compound	space group	case	theory	remark	surface energy [J/m^2]
Ag2CuAl4	Imm2	(010) surface, 9.6 Å film	HSE06	doubtful: it includes the strain energy of another functional's geometry	1.00